{"compound": "Sr4RhAg", "space_group": "C2/c, #15", "method": "PET-OMAD-S (machine-learned potential)", "E_f [eV/atom]": -0.18}
{"compound": "germanium diphosphide (GeP2)", "space_group": "Pa-3, #205", "method": "SCAN", "remark": "doubtful: it includes the strain energy of another functional's geometry", "E_f [eV/atom]": 0.08}